DFT results

According to DFT-PBE, FeCo2Si6 in P-3m1 (-1% uniaxial strain along [0001]) has a DOS within ~0.2 eV of E_F of 0.522 states/eV per atom.

At the GLLB-SC level, Sc3AlN4 in P-43m shows an orientationally averaged effective hole mass (harmonic average) of 3.410 m0.

According to DFT-PBEsol, monoclinic SnSi6Ge7 in C2, no. 5 has a unit-cell parameter a of 12.55 Å, a lattice constant b of 5.617 Å, a c-axis lattice parameter of 8.878 Å, a density ρ of 4.266 g/cc, an avg. NN distance r_NN of 2.413 Å and a ∠(a, c) of the conventional cell of 98.16 °.

At the DFT-PBEsol level, rhombohedral Zr5C2N3 in R-3m, no. 166 (at the lattice parameters of Nb5C2N3) (remark: doubtful) shows a DOS within ~0.2 eV of E_F of 0.224 states/eV per atom.

According to DFT-PBEsol, Cd3SeTe2 in I-4m2 (-3.6% uniaxial strain along [100], other dimensions held) has an orientationally averaged effective hole mass (harmonic average) of 0.123 m0 and a stress along the uniaxial loading direction (positive for tension) of -2.618 GPa.

According to DFT-PBEsol, rhombohedral CdGeO3 in R-3c, no. 167 (-1% (0001) biaxial strain) has a strain perpendicular to the (0001) plane of 0.703 %.

According to DFT-PBE, cubic Pd2Si in Fm-3m, no. 225 has an incompressibility of 159 GPa.

At the DFT (LDA) level, Ge2HfZrO6 in I4mm (at 6 GPa) shows an orientationally averaged effective hole mass (harmonic average) of 0.652 m0.

At the DFT-PBEsol level, orthorhombic ZrTa3Si4 in Pmm2, no. 25 (remark: doubtful) shows a DOS within ~0.2 eV of E_F of 0.441 states/eV per atom.

According to PBE+D3(BJ)-ATM, α-cristobalite SiO2 (pressurized to 3 GPa) has a lowest ω_opt(Γ) (< 0 if imaginary) of 80.75 cm⁻¹.

According to AM05, Pd2Ni2GeSi3 in Pm has a DOS within ~0.2 eV of E_F of 0.287 states/eV per atom.

According to DFT (LDA), orthorhombic ordered Sn0.375Si0.625 in Cmm2, no. 35 (uniaxial [100] strain of +1%) has a volume of 24 Å^3/atom.